{"formula": "HfZrO4", "sg": "Pc", "case": "Fe on Hf's site, polar orthorhombic phase, Hf and Zr in alternate (001) planes, charge +2, spin 2, about C1 symmetry, nucleus: O with 1 Fe at 1.83 Å and 2 Zr at 2.14 to 2.22 Å, 1.83 Å from the atom with the most spin", "xc": "PBEsol on HSE06 geometries", "remark": "a lower, rearranged state exists; the ground state is unsure", "isotropic ¹⁷O hyperfine coupling a [MHz]": -3.41, "axial ¹⁷O hyperfine coupling b (A∥ = a + 2b) [MHz]": 3.69, "quadrupole coupling eQVzz/h of ¹⁷O [MHz]": -5.65, "net spin on the atom (in its Voronoi cell) [electrons]": 0.112}
{"formula": "SiZr2", "sg": "I4/mcm, No. 140", "case": "0.2 atomic percent excess zirconium", "xc": "PBEsol + transition-state theory with r2SCAN vibrations", "remark": "the same calculation in r2SCAN missed its lab check on diffusion in compounds; a lower path may exist", "Arrhenius activation energy at 300 °C of the net-transport (not tracer) diffusivity of whole formula units (in the basal plane) [eV]": 5.07, "log10 of the net-transport (not tracer) diffusivity of whole formula units in cm²/s at 100 °C (in the basal plane)": -71.8, "log10 of the net-transport (not tracer) diffusivity of whole formula units in cm²/s at 300 °C (in the basal plane)": -47.8, "log10 of the net-transport (not tracer) diffusivity of whole formula units in cm²/s at 400 °C (in the basal plane)": -41.2}
{"formula": "cubic zinc-blende AlN with 12.5% of the cations substituted by Zn and 12.5% by Zr", "case": "relaxed lattice parameters and positions (zero stress), one Al36Zn6Zr6N48 SQS, no configurational averaging", "xc": "r2SCAN+rVV10", "volume per cation site [Å³]": 22.30}
{"formula": "wurtzite-type Al0.67Sc0.33N with yttrium substituted on 8.33% of the cation sites", "case": "(0001) growth plane, +2% biaxial strain, disorder represented by a single quasi-random Al28Sc16Y4N48 supercell", "xc": "r2SCAN+rVV10", "remark": "this method missed its lab check", "electromechanical coupling kt² [%]": 33.4}
{"formula": "freestanding GaSe monolayer with one Se atom replaced by O2", "xc": "dielectric-dependent range-separated hybrid r2SCAN", "remark": "a charge is only barely stable", "most stable charge with Fermi level in mid gap [e]": 0.00, "highest stable charge [e]": 0.00, "lowest stable charge [e]": -2}
{"formula": "gaseous Rh(CO)(NH3)", "case": "name: ammine(carbonyl)rhodium", "xc": "ωB97M-V without VV10//ωB97X-D3(BJ)", "remark": "not checked against measurements", "mean static electronic polarizability [Å³]": 10.8}
{"formula": "amorphous SiO2 surface at a coverage of 4.1 OH per nm²", "case": "Hf atom (bonded to 4 Cl, and to 2 O of the surface) of intact adsorbed HfCl4, adsorption density 0.69 nm⁻²", "xc": "r2SCAN+rVV10", "remark": "one small patch, and a learned potential made the glass; the surface is metastable, as it has a lower form", "shortest bond length Hf-Cl [Å]": 2.31, "longest bond length Hf-Cl [Å]": 2.44, "shortest bond length Hf-O (to the surface) [Å]": 2.32, "longest bond length Hf-O (to the surface) [Å]": 2.34, "height above the adsorbate-free surface's top heavy atom [Å]": 0.7}
{"formula": "bilayer of MoSSe (S-Mo-Se from the bottom) in AbA CaC stacking", "case": "stacking listed bottom to top, anions in uppercase", "xc": "r2SCAN+rVV10", "remark": "not checked against measurements", "valence band maximum relative to the vacuum above (at Γ) [eV]": -4.668, "share of the valence band maximum on layer 1 from the bottom [%]": 84, "share of the valence band maximum on layer 2 from the bottom [%]": 16, "conduction band minimum relative to the vacuum above (at K) [eV]": -3.832, "share of the conduction band minimum on layer 1 from the bottom [%]": 0.00, "share of the conduction band minimum on layer 2 from the bottom [%]": 100}
{"formula": "(In, Y)-codoped w-AlN with In on 8.33% and Y on 8.33% of cation sites", "case": "cell and ions relaxed to zero stress, one Al40In4Y4N48 SQS cell, single ferroelectric domain", "xc": "r2SCAN+rVV10", "remark": "not checked against measurements", "elastic constant C11 [GPa]": 340, "elastic constant C12 [GPa]": 139, "elastic constant C13 [GPa]": 112, "elastic constant C33 [GPa]": 326, "elastic constant C44 [GPa]": 98}
{"formula": "host-atom diffusion along the Σ9 (114)[1-10] symmetric tilt CSL boundary in Rh (fcc)", "xc": "RPBE", "remark": "the same calculation in r2SCAN missed its lab check", "migration barrier of the Rh vacancy (along [1-10]) [eV]": 0.84, "migration barrier of the Rh vacancy (along [22-1]) [eV]": 1.23, "migration barrier of the Rh self-interstitial (along [1-10]) [eV]": 0.06, "migration barrier of the Rh self-interstitial (along [22-1]) [eV]": 0.32}
{"formula": "clean (111) facet of Cu", "case": "reaction HfCl4 → HfCl3* + Cl* at a full inhibitor layer of butyl(dimethylamino)dimethylsilane (bound by SiMe2(nBu)(NMe2) → SiC8H20N* + ½ H2; 1.3 per nm²), A = 1.48 nm² per cell", "xc": "rev-vdW-DF2//r2SCAN+rVV10", "remark": "not checked against measurements; the top may be a constrained point on the way into the layer", "transition-state energy (relative to the separated reactants) [eV]": -0.42, "shift of the transition-state energy by the inhibitor (inhibited less uninhibited surface, each at its best site) [eV]": 0.22}
{"formula": "ZrCp(NMe2)3 adsorbed on bare monoclinic ZrO2(-111)", "case": "molecularly adsorbed at 0.75 per nm²", "xc": "rev-vdW-DF2//r2SCAN+rVV10", "remark": "not checked against measurements", "adsorption energy (negative if bound) [eV]": -2.14}
{"formula": "zinc-blende AsGa", "case": "nearest-neighbor H_i–Si_As pair, net charge 0, approximate point group C3v", "xc": "RPBE at r2SCAN's lattice", "bond length H-Si (at the defect, 64-site cell, one k-point) [Å]": 1.536}
{"formula": "CoSi2", "sg": "Fm-3m, No. 225", "case": "random distribution of interstitial carbon, 12.1 per 100 host sites, initial site from a DFT search", "xc": "PBEsol", "remark": "the interstitials may not be on their most stable site; the lattice partly rebuilt itself on relaxing; some light atoms bonded to each other; not fully relaxed", "density [g/cm³]": 4.86, "volume change from the perfect crystal with as many sites (uncertain by 0.5 points or more) [%]": 8.6}
{"formula": "CW", "sg": "P-6m2, No. 187", "case": "vacancy-assisted ruthenium migration, on the C sublattice, in a pair with one C vacancy", "xc": "optB86b-vdW on r2SCAN geometries", "remark": "not checked against measurements; the host rearranges differently round the pair and the lone vacancy", "solute-vacancy binding energy (positive if they attract) [eV]": 1.35}
{"formula": "Mo", "sg": "Im-3m", "case": "Nb on Mo's site at the 1/2⟨111⟩ 71° mixed dislocation, Burgers vector 1/2⟨111⟩, line along ⟨111⟩, glide plane (110), one defect per 8.1 Å of line", "xc": "PBEsol", "distance from Nb to its nearest atom (in the bulk) [Å]": 2.73, "Löwdin charge of Nb (in the bulk) [e]": 0.05}